Calculated properties

Compound	Symmetry	Method	Reflectance (450 nm) [%]	Reflectance (550 nm) [%]	Reflectance (633 nm) [%]	Reflectance (650 nm) [%]
cubic Y4NiAg	No. 216	DFT-r2SCAN	60	57	54	53
ScPd7P2	I4/mmm	DFT-r2SCAN	53	56	59	58
CoNiPt4	P4/mmm	DFT-r2SCAN	65	69	71	71
monoclinic Sc6GeP2Te3	No. 12	DFT-r2SCAN	35	35	39	40
trigonal Ti2Nb3Mo4	No. 164	DFT-r2SCAN	57	58	60	60
Mg2Ga5Al2	P-1	DFT-r2SCAN	80	76	79	79
orthorhombic YMgO	No. 64	DFT-r2SCAN	70	70	71	71
orthorhombic LaPO	No. 63	DFT-r2SCAN	27	15	38	39
tetragonal ordered LaMg0.5Zn1.5In2	No. 115	DFT-r2SCAN	57	54	57	58
hexagonal ordered RbZnSb0.5As0.5	No. 187	r2SCAN+rVV10	32	33	31	30
rhombohedral Ti2Mn3Fe	No. 166	DFT-r2SCAN	55	62	63	63
TaAl	P21/m	DFT-r2SCAN	49	49	52	53
hexagonal ordered Sc2In0.5Ga0.5C	No. 187	DFT-r2SCAN	39	48	54	55
Pd12In3Ga	P4/mmm	DFT-r2SCAN	59	67	68	67
monoclinic Ca2Ni2Ga	No. 15	DFT-r2SCAN	50	58	60	60
CoRhAs	Pnma	DFT-r2SCAN	49	48	50	50
hexagonal NiZn15	No. 187	DFT-r2SCAN	70	72	71	71
CrFe2PtN	P4/mmm	DFT-r2SCAN	49	56	59	60
CuHgCr4S8	F-43m	DFT-r2SCAN	35	30	33	32
hexagonal CaPt	No. 194	DFT-r2SCAN	36	30	40	42
monoclinic Ni4ZnGa	No. 12	DFT-r2SCAN	47	53	59	60
LaSc5Rh4	P4/mmm	DFT-r2SCAN	41	54	56	57
hexagonal ordered MgZrGa0.5Al0.5	No. 187	DFT-r2SCAN	50	48	50	51
Zr6RhIn2	P-62m	DFT-r2SCAN	49	49	53	53